DFT results

Calculations on a tin dopant on a bismuth site in Pt2BiSe3 (space group R-3m) (1 in 4) with r²SCAN+D3(BJ) yield an energy of substitution of -0.17 eV. Calculations on a lead dopant on an indium site (next to 4 Ag and 6 Au) in Au3Ag2In3 (space group C2/m) (1 in 9) with MACE-MPA-0 (machine-learned potential) yield an energy of substitution of 0.48 eV. With PBEsol, we obtain for a tellurium dopant on a sulfur site in stannite copper zinc silicon sulfide (space group I-42m) (1 in 16) an energy of substitution of 1.41 eV. Calculations on an iridium dopant on a platinum site in PtAl8 (space group I4/mmm) (1 in 8) with vdW-DF2 (remark: doubtful: it includes the strain energy of another functional's geometry) yield an energy of substitution of -0.06 eV. Calculations on a cobalt dopant on an osmium site in GdOs2Si2 (space group I4/mmm) (1 in 10) with PBEsol yield an energy of substitution of -0.36 eV. Calculations on a bromine dopant on an oxygen site (4-fold site) in bridgmanite (magnesium metasilicate) (space group Pnma) (1 in 24) with HSE06 yield an energy of substitution of 11.67 eV. With HSE06, we obtain for a manganese dopant on a nickel site in BiNiF6 (space group R-3) (1 in 4) (remark: doubtful: it includes the strain energy of another functional's geometry) an energy of substitution of -3.35 eV. With LDA, we obtain for a gallium dopant on an aluminum site (site 1 of 6) in RhCu3Al6 (space group P3m1) (1 in 18) (remark: doubtful: it includes the strain energy of another functional's geometry) an energy of substitution of 0.22 eV.